Calculated properties

Task: estimate the r²SCAN result for Hf2N4Zr3 (103) in C2/m.
Answer: surface energy 1.68 J/m²